Ba$_{4}$SrTa$_{4}$O$_{15}$ (P-3m1) was studied in SevenNet-l3i5 (machine-learned potential) (remark: doubtful: the cell and its end members may not have kept one structure), where its ΔE$_{mix}$ vs. P-3m1 Ba$_{5}$Ta$_{4}$O$_{15}$ and P-3m1 Sr$_{5}$Ta$_{4}$O$_{15}$ equals -1.828 meV per atom.